Computed values

rhombohedral InYTe2 in No. 160 | MACE-MPA-0 (machine-learned potential) | bulk elastic modulus 26 GPa
rhombohedral KLaTe2 in No. 166 | HSEsol | computed direct band gap 2.768 eV
rhombohedral InGa3P3Sb in No. 160, +0.5% biaxial strain in the (0001) plane | GFN1-xTB (tight binding) | volume 25 Å3/atom
TiNb2Sb in P42/mmc | PBEsol+DMFT | largest long-lived d-shell local moment in the paramagnetic state 0.274 μB | maximum short-time (τ = 0) d-shell moment 1.745 μB | ratio of the quasiparticle effective mass to the band mass 1.174